Calculated properties

## amorphous GaZnO_x (Ga/Zn = 1/2), O atom (neighbours Ga at 1.78 Å (which has 3 O), Zn at 1.94 Å (4 O), Zn at 2.05 Å (4 O); 2.56 Å from the defect) at an O vacancy (charge +2; the missing O was bonded to 1 Ga and 2 Zn; nearest metals Zn at 2.1 Å, Zn at 2.1 Å, Ga at 2.5 Å, Zn at 2.9 Å and Zn at 3.3 Å), broadening = 1 eV, energy calibrated to expt. ZnO peak
r2SCAN with half a core hole results
remark: not checked against measurements; a learned potential made the glass; includes a lasting rearrangement of the glass
peak cross-section of the O K-edge absorption (1st of 4 peaks): 1.04 Mb
peak cross-section of the O K-edge absorption (2nd of 4 peaks): 0.93 Mb
peak cross-section of the O K-edge absorption (3rd of 4 peaks): 0.80 Mb
peak cross-section of the O K-edge absorption (4th of 4 peaks): 0.52 Mb

## chlorine-passivated Si0.5Ge0.5(100)-2×1 surface with a single Cl bonded to every dimer atom, etch step (*Si)2GeCl2 → the surface without it + GeCl2(g) (GeCl2 leaving; once the site has reacted with 1 HCl), at the Ge that starts bonded to Cl at 2.17, Cl at 2.19, Si at 2.41 and Si at 2.43 Å, whose 2.43 Å bond breaks, whose 2.41 Å bond breaks, 1.22 nm² cell
HSE06-D3(BJ)//r2SCAN+rVV10 results
remark: r2SCAN+rVV10 missed its lab check on barriers; includes the strain of a crowded layer; one random arrangement of the alloy
activation barrier: 1.77 eV
reverse barrier (from an intermediate): 1.11 eV
overall barrier (largest rise from any state to a later one, desorption included): 2.41 eV